DFT results

Calculations on gaseous SiH2(CH2Ph) (name: (benzyl)dihydridosilicon) with ωB97M-V//ωB97X-D3(BJ) (remark: not checked against measurements) yield an adiabatic ionization energy (AIE) including structural rearrangement of the cation of 6.26 eV.
With r2SCAN-D4//ωB97X-D3(BJ), we obtain for gaseous ZnCl2(PH3) (name: dichloro(phosphine)zinc) (remark: not checked against measurements; DFT may falsely share the charge between the ion's pieces) an adiabatic ionization energy (cation is a weakly bound complex of fragments) of 9.41 eV.
With B2GP-PLYP-D3(BJ)//ωB97X-D3(BJ), we obtain for gaseous Co(O)H2 (name: dihydridooxocobalt) (remark: not checked against measurements; the double hybrid and the other functionals disagree; spin-contaminated; a species has a lower, rearranged form; the neutral has a lower form) an adiabatic ionization energy (AIE) including structural rearrangement of the cation of 3.13 eV and a vertical EA of 3.32 eV.
Calculations on gaseous GaF2(NHMe2) (name: (dimethylamine)difluorogallium) with ωB97M-V//ωB97X-D3(BJ) (remark: not checked against measurements) yield an adiabatic ionisation energy of 6.80 eV.